DFT results

Compound & Symmetry & System & observed & Functional & Remark & Result \\
\hline
NiPdSi$_{2}$ & P2$_{1}$/m & - & - & r²SCAN & - & bulk modulus 172 GPa \\
La$_{4}$Zn$_{2}$O(103) surface & I4/mmm & - & - & r²SCAN & - & work function 2.46 eV \\
Ba$_{3}$Nb$_{5}$O$_{15}$ & P4/mbm & - & - & r²SCAN & - & net moment 0.00 μB/atom \\
Cu$_{2}$AlBS$_{4}$ & I$\bar{4}$ & - & - & an optimally tuned hybrid with spin-orbit coupling & - & theoretical band gap 3.26 eV \\
rock-salt nickel oxide & - & - & band gap 3.7 eV (rock salt) & HSE06 & - & theoretical band gap 4.59 eV \\
Sr$_{3}$Sn$_{2}$O$_{7}$ & Cmcm & - & - & r2SCANh & - & energy of formation -2.57 eV/atom \\
BiScS$_{3}$ & Pnma & - & - & rev-vdW-DF2 & - & net moment 0.00 μB/atom \\
CsBa2Cr2F11 & I4/mmm & - & - & r2SCAN+U & - & shear modulus 17 GPa; Young's modulus 45 GPa \\
CaLaFeMoO$_{6}$ & Pc & - & - & derived from Berry phases for the Born charges (r2SCAN+U) & - & largest principal Born charge of Mo 5.62 e \\
Heusler Ni$_{2}$TaGa & - & - & - & r²SCAN & - & theoretical band gap 0.00 eV \\
ZnSc$_{2}$O$_{4}$ spinel & - & temperature: 300, grain: 20, mass of: Sc, mass: 102.9 & - & Boltzmann equation in r2SCAN, with Sc's mass set to 102.9 & - & mean lattice thermal conductivity at 300 K by the Boltzmann equation in r2SCAN, with one element's mass changed 14.65 W/(m K); lattice thermal conductivity in its best direction at 300 K by the Boltzmann equation in r2SCAN, with one element's mass changed 14.65 W/(m K); lattice thermal conductivity in its worst direction at 300 K by the Boltzmann equation in r2SCAN, with one element's mass changed 14.65 W/(m K); ratio of the best direction's lattice thermal conductivity to the worst's at 300 K by the Boltzmann equation in r2SCAN, with one element's mass changed 1.00; mean lattice thermal conductivity with one isotope of each element at 300 K by the Boltzmann equation in r2SCAN, with one element's mass changed 14.80 W/(m K); mean width of the phonons, as a share of their frequency, at 300 K by the Boltzmann equation in r2SCAN, with one element's mass changed 1.97 % \\
MgZn2S3 & Cmc21 & - & - & r²SCAN & - & density 3.37 g/cm³; energy above competing phases 17 meV/atom; cohesive energy 3.45 eV/atom \\
Ag$_{2}$ZnGeTe$_{4}$ & I$\bar{4}$ & - & - & r2SCAN+rVV10 & - & lattice thermal conductivity along a at 300 K by the Boltzmann equation in r2SCAN 1.21 W/(m K); lattice thermal conductivity along b at 300 K by the Boltzmann equation in r2SCAN 1.21 W/(m K); lattice thermal conductivity along c at 300 K by the Boltzmann equation in r2SCAN 1.15 W/(m K); free path beyond which half of the heat is carried at 300 K by the Boltzmann equation in r2SCAN 38.8 nm; mean lattice thermal conductivity with one isotope of each element at 300 K by the Boltzmann equation in r2SCAN 1.20 W/(m K); share of the heat-carrying phonons' scattering that is by four-phonon collisions at 300 K by the Boltzmann equation in r2SCAN 28.0 % \\
TiW$_{4}$(001) surface & C2/m & - & - & r²SCAN & - & work function 3.91 eV \\
hexagonal C40 titanium disilicide & - & - & - & r²SCAN & - & coherence length without defects in r2SCAN 4937 nm; London penetration depth without defects in r2SCAN 45 nm; product of λ and the phonons' mean square energy in r2SCAN 394 meV²; logarithmic mean energy of the phonons that couple 31.4 meV \\
Zr$_{3}$AlO & Cmcm & - & - & r²SCAN & - & phonon-limited resistivity at 300 K 38.4 μΩ cm \\
Nd$_{3}$CuSiS$_{7}$ & P6$_{3}$ & - & - & HSE06 & 4f levels left out & theoretical least direct gap 2.70 eV \\
Ag$_{2}$TeI$_{4}$ & I4/m & - & - & HSE06 & - & theoretical band gap 2.31 eV \\
LiMg3Hg & Cmcm & (151) surface & - & r²SCAN & - & surface energy 0.73 J/m2 \\
CaV4O9 & P4/n & - & - & r2SCAN+U & - & theoretical band gap 2.33 eV \\
YGaN$_{2}$ & Pmc2$_{1}$ & - & - & r²SCAN & - & density 5.37 g/cm³; energy above competing phases 216 meV/atom; cohesive energy 5.22 eV/atom \\
LiBaSb & P6$_{3}$/mmc & - & - & HSE06 & - & theoretical least direct gap 1.45 eV \\
Li$_{2}$SbF$_{5}$ & Cm & - & - & r2SCAN, without spin-orbit coupling, at 300 K & - & density-of-states mass of the electrons 1.76 mₑ; density-of-states mass of the holes 4.27 mₑ \\
Ba2CdS3 & Pnma & - & - & HSE06 & - & theoretical least direct gap 3.17 eV; theoretical band gap with spin-orbit coupling 3.14 eV \\